Task: estimate the DFT-PBEsol result for Pd₃Ni₃Ag₂AuSn₆ [R3].
Answer: ΔH_f -0.31 eV atom⁻¹

Task: estimate the r2SCAN-L result for NiPd₅Si₃ [I4̄m2].
Answer: electronic density of states near the Fermi level (within about 0.2 eV) 0.482 states/eV per atom

Q: What does DFT-PBEsol give for ordered In₀.₇₅Ga₀.₁₂₅Al₀.₁₂₅N [P3m1] ((0001) biaxial strain, ε = +1.2%)?
A: The mean atomic volume is 14.4 Å³/atom.

Q: What does DFT-HSE06 give for Cs₂RbTl₃I₆ [C2/m]?
A: The a-axis length is 9.069 Å, the lattice parameter b is 15.70 Å, the c-axis length is 9.069 Å, the theoretical density is 4.709 g/cm³, the average nearest-neighbour interatomic distance is 3.627 Å and the lattice parameter β (conventional cell) is 109.5 deg.